Simulation summary

According to r²SCAN, Ca4Ga2Sn5 (P2/m) has an electrons per atom (filled shells, Ga 4s) of 1.2, a band centre from the Fermi level (filled shells, Ga 4s) of -7.00 eV, an electrons per atom (filled shells, Ga 4p) of 2.7, a band centre from the Fermi level (filled shells, Ga 4p) of -2.88 eV, an electrons per atom (filled shells, Sn 5s) of 1.5 and a band centre from the Fermi level (filled shells, Sn 5s) of -7.25 eV.